DFT results

1. CoPSe (cobalt phosphoselenide) in P213: HLE16 (remark: doubtful) mean electronic dielectric constant ε_∞ 28.99, static refractive index n(0) averaged over directions 5.385